DFT results

Formula, Case, Functional, Remark, "per-F average adsorption energy relative to gaseous HF minus one-half gaseous H2, negative if exothermic [eV]"
layer of atomic F on the Si-terminated hexagonal MoSi2(10-11) surface, 9.8 F/nm², RPBE on rescaled rev-vdW-DF2 geometries, "the same calculation in rev-vdW-DF2 missed its lab check on pure metals; metastable, as a structure with a displaced host atom lies lower", -0.95
layer of F adatoms on Al-terminated NiAl(100), 4.5 F/nm², rev-vdW-DF2, "this method missed its lab check on pure metals; the clean slab may be magnetic; metastable, as a structure with another adatom moved lies lower", -2.09